DFT results

- Hf2NbRh (P4/mmm, No. 123): r²SCAN Hf 5d orbital occupancy per atom 2.9, centroid of the occupied Hf 5d PDOS (EF = 0) -2.04 eV, Nb 4d orbital occupancy per atom 4.5, centroid of the occupied Nb 4d PDOS (EF = 0) -1.50 eV, Rh 4d orbital occupancy per atom 8.2, centroid of the occupied Rh 4d PDOS (EF = 0) -2.97 eV
- TaCo (P63/mmc): r²SCAN Ta 5d orbital occupancy per atom 4.1, centroid of the occupied Ta 5d PDOS (EF = 0) -2.63 eV, Co 3d orbital occupancy per atom 7.8, centroid of the occupied Co 3d PDOS (EF = 0) -2.14 eV
- C13H10CuN2O6 (P-1): r2SCAN+rVV10 N 2p orbital occupancy per atom 3.5, centroid of the occupied N 2p PDOS (E_VBM = 0) -5.17 eV, H 1s orbital occupancy per atom 0.6, centroid of the occupied H 1s PDOS (E_VBM = 0) -6.46 eV, Cu 3d orbital occupancy per atom 9.3, centroid of the occupied Cu 3d PDOS (E_VBM = 0) -2.19 eV
- KAc(NH2)4 (C2/c, No. 15): r²SCAN N 2p orbital occupancy per atom 4.3, centroid of the occupied N 2p PDOS (E_VBM = 0) -2.69 eV, H 1s orbital occupancy per atom 0.4, centroid of the occupied H 1s PDOS (E_VBM = 0) -5.63 eV
- C4H10BrNO (P2_1/c, No. 14): r2SCAN+rVV10 N 2p orbital occupancy per atom 3.6, centroid of the occupied N 2p PDOS (E_VBM = 0) -7.55 eV, Br 4p orbital occupancy per atom 5.7, centroid of the occupied Br 4p PDOS (E_VBM = 0) -0.44 eV
- CsMnI2Cl (P4/mmm, No. 123): r2SCAN+U+rVV10 Cl 3p orbital occupancy per atom 5.7, centroid of the occupied Cl 3p PDOS (E_VBM = 0) -2.45 eV
- Ti2NbAs2 (P4/mbm, No. 127): r²SCAN Ti 3d orbital occupancy per atom 3.0, centroid of the occupied Ti 3d PDOS (EF = 0) -2.23 eV, Nb 4d orbital occupancy per atom 4.5, centroid of the occupied Nb 4d PDOS (EF = 0) -2.29 eV, As 4s orbital occupancy per atom 1.5, centroid of the occupied As 4s PDOS (EF = 0) -12.35 eV
- BaRu(AsO4)2 (P-3, No. 147): r²SCAN As 4p orbital occupancy per atom 1.2, centroid of the occupied As 4p PDOS (E_VBM = 0) -6.14 eV, O 2p orbital occupancy per atom 5.0, centroid of the occupied O 2p PDOS (E_VBM = 0) -3.98 eV
- Tb(NO3)3 (P2_1/c, No. 14): r2SCAN+rVV10 Tb 5d orbital occupancy per atom 1.2, centroid of the occupied Tb 5d PDOS (E_VBM = 0) -4.18 eV, N 2p orbital occupancy per atom 1.8, centroid of the occupied N 2p PDOS (E_VBM = 0) -7.56 eV, O 2p orbital occupancy per atom 4.4, centroid of the occupied O 2p PDOS (E_VBM = 0) -3.00 eV
- Mn (I-43m, No. 217): r²SCAN Mn 3d orbital occupancy per atom 5.6, centroid of the occupied Mn 3d PDOS (EF = 0) -3.18 eV
- Sr3YSe4 (Cmmm): r2SCAN+rVV10 Y 4d orbital occupancy per atom 2.0, Se 4p orbital occupancy per atom 5.2, centroid of the occupied Se 4p PDOS (EF = 0) -4.37 eV
- ScTaNbO6 (P4_2nm, No. 102): r²SCAN O 2p orbital occupancy per atom 4.9, centroid of the occupied O 2p PDOS (E_VBM = 0) -5.45 eV
- Pt2MnGa (P4/mmm, No. 123): r²SCAN Pt 5d orbital occupancy per atom 9.0, centroid of the occupied Pt 5d PDOS (EF = 0) -4.01 eV, Mn 3d orbital occupancy per atom 5.5, centroid of the occupied Mn 3d PDOS (EF = 0) -3.30 eV, Ga 4s orbital occupancy per atom 1.3, centroid of the occupied Ga 4s PDOS (EF = 0) -7.50 eV
- Ta2V4Ge3C3 (C2/c, No. 15): r²SCAN Ta 5d orbital occupancy per atom 4.0, centroid of the occupied Ta 5d PDOS (EF = 0) -3.89 eV, V 3d orbital occupancy per atom 3.9, centroid of the occupied V 3d PDOS (EF = 0) -2.73 eV, Ge 4s orbital occupancy per atom 1.4, centroid of the occupied Ge 4s PDOS (EF = 0) -9.25 eV
- LaAuO2 (R-3m, No. 166): r²SCAN La 5d orbital occupancy per atom 1.1, centroid of the occupied La 5d PDOS (E_VBM = 0) -2.82 eV, La 4f orbital occupancy per atom 0.2, centroid of the occupied La 4f PDOS (E_VBM = 0) -1.61 eV, Au 5d orbital occupancy per atom 9.4, centroid of the occupied Au 5d PDOS (E_VBM = 0) -2.20 eV
- HfGa2Al (I4/mmm, No. 139): r²SCAN Hf 5d orbital occupancy per atom 3.5, centroid of the occupied Hf 5d PDOS (EF = 0) -2.33 eV, Ga 4s orbital occupancy per atom 1.0, centroid of the occupied Ga 4s PDOS (EF = 0) -6.67 eV, Ga 4p orbital occupancy per atom 2.2, centroid of the occupied Ga 4p PDOS (EF = 0) -3.64 eV